We ran r2SCAN+rVV10 on the reaction AlCl3(TMEDA)* + 3 H* (on O) → Al vacancy holding 3 H + AlCl3(TMEDA)(g) (TMEDA = tetramethylethylenediamine) at a top Al atom (originally bonded to 3 O) on bare α-Al2O3(0001) (1.37 nm² cell) (remark: not checked against measurements; a state may be metastable) and found that its energy change on desorption of the etch product is 3.53 eV.